Calculated properties

[r²SCAN+rVV10] monoclinic (P21/c) HfO2 with Ga on 9.38% of the cation sites and P on 9.38% of the cation sites, stress-free, one quasi-random Hf26Ga3P3O64 cell: monoclinic angle β = 101 deg, cell volume divided by the number of cation sites = 34.24 Å³
[r²SCAN+rVV10] Al,Ge-codoped m-Hf0.5Zr0.5O2 (P21/c), 6.25% Al and 3.12% Ge per cation site, compensating V_O on 1.56% of O sites, stress-free, one quasi-random Zr15Hf14Al2GeO63 cell: monoclinic angle β = 98.8 deg, cell volume divided by the number of cation sites = 34.25 Å³
[r²SCAN+rVV10] monoclinic (P21/c) HfO2 with Cd on 3.12% of the cation sites and compensating vacancies on 1.56% of the O sites, stress-free, one quasi-random Hf31CdO63 cell: monoclinic angle β = 99.4 deg, cell volume divided by the number of cation sites = 34.39 Å³
[r²SCAN+rVV10] monoclinic (P21/c) Hf0.5Zr0.5O2 with Sn on 6.25% of the cation sites, clamped to the polar phase's (001) plane at 0% biaxial strain, in its own lowest orientation, one quasi-random Hf15Zr15Sn2O64 cell: monoclinic angle β = 98.5 deg, cell volume divided by the number of cation sites = 34.41 Å³, σin-plane, mean (+ tensile, − compressive) = -0.3 GPa
[r²SCAN+rVV10] monoclinic (P21/c) ZrO2 with N on 6.25% of the anion sites and compensating vacancies on 3.12% of the O sites, stress-free, Zr32O58N4 cell: monoclinic angle β = 99.4 deg, cell volume divided by the number of cation sites = 35.31 Å³
[r²SCAN+rVV10] monoclinic P21/c HfO2 with 6.25% cation-site Y doping and 1.56% of O sites vacant for charge compensation, clamped to the polar phase's (001) plane at -3% biaxial strain, in its own lowest orientation, one quasi-random Hf30Y2O63 cell: monoclinic angle β = 97.6 deg, cell volume divided by the number of cation sites = 33.19 Å³, σin-plane, mean (+ tensile, − compressive) = -14.5 GPa
[r²SCAN+rVV10] monoclinic P21/c HfO2 with Zr replacing 75% of the cations, the Zr filling neighbouring cation planes one after another, normal to the polar phase's c axis, stress-free, Zr24Hf8O64 cell: monoclinic angle β = 99.2 deg, cell volume divided by the number of cation sites = 34.83 Å³
[r²SCAN+rVV10] monoclinic Hf0.5Zr0.5O2, space group P21/c, with Sn substituted on 6.25% of the cation sublattice, stress-free, one quasi-random Hf15Zr15Sn2O64 cell: monoclinic angle β = 99.0 deg, cell volume divided by the number of cation sites = 34.65 Å³
[r²SCAN+rVV10] Al-doped m-HfO2 (P21/c, 12.5% cation substitution, 3.12% of O sites vacant for charge compensation, dopants filling successive cation planes normal to the polar-phase c axis), stress-free, Hf28Al4O62 cell: monoclinic angle β = 99.7 deg, cell volume divided by the number of cation sites = 33.74 Å³
[r²SCAN+rVV10] monoclinic P21/c Hf0.5Zr0.5O2 with 12.5% cation-site Lu doping and 3.12% of O sites vacant for charge compensation, stress-free, one quasi-random Hf14Zr14Lu4O62 cell: monoclinic angle β = 99.3 deg, cell volume divided by the number of cation sites = 35.24 Å³
[r²SCAN+rVV10] monoclinic P21/c ZrO2 with 6.25% cation-site In doping and 1.56% of O sites vacant for charge compensation, stress-free, one quasi-random Zr30In2O63 cell: monoclinic angle β = 99.1 deg, cell volume divided by the number of cation sites = 35.18 Å³
[r²SCAN+rVV10] monoclinic (P21/c) HfO2 with Be on 3.12% of the cation sites and compensating vacancies on 1.56% of the O sites, clamped to the polar phase's (001) plane at -2% biaxial strain, in its own lowest orientation, one quasi-random Hf31BeO63 cell: monoclinic angle β = 98.1 deg, cell volume divided by the number of cation sites = 33.32 Å³, σin-plane, mean (+ tensile, − compressive) = -8.5 GPa
[r²SCAN+rVV10] monoclinic (P21/c) Hf0.5Zr0.5O2 with La on 6.25% of the cation sites and Ta on 6.25% of the cation sites, stress-free, one quasi-random Hf14Zr14La2Ta2O64 cell: monoclinic angle β = 98.8 deg, cell volume divided by the number of cation sites = 35.22 Å³
[r²SCAN+rVV10] La,Y-codoped m-HfO2 (P21/c), 6.25% La and 6.25% Y per cation site, compensating V_O on 3.12% of O sites, stress-free, one quasi-random Hf28La2Y2O62 cell: monoclinic angle β = 98.2 deg, cell volume divided by the number of cation sites = 35.09 Å³
[r²SCAN+rVV10] (Y, Ta) co-doped monoclinic HfO2 (P21/c) with 12.5% Y and 12.5% Ta on the cation sites, stress-free, one quasi-random Hf24Y4Ta4O64 cell: monoclinic angle β = 99.1 deg, cell volume divided by the number of cation sites = 34.56 Å³
[r²SCAN+rVV10] monoclinic P21/c Hf0.5Zr0.5O2 with 3.12% cation-site Ca doping and 1.56% of O sites vacant for charge compensation, stress-free, one quasi-random Zr16Hf15CaO63 cell: monoclinic angle β = 99.3 deg, cell volume divided by the number of cation sites = 34.85 Å³